Computed values

wurtzite GaN (space group P63mc), B on Ga's site next to Mn on Ga's site, charge 0, spin 2, about C1 symmetry, nucleus: Ga with 4 N at 1.93 to 1.96 Å, 3.28 Å from the atom with the most spin / HSE06 (remark: the isotropic part lacks core polarization) / ⁶⁹Ga isotropic hyperfine coupling: 13.8 MHz / ⁶⁹Ga anisotropic hyperfine parameter b (A∥ = a + 2b): 0.97 MHz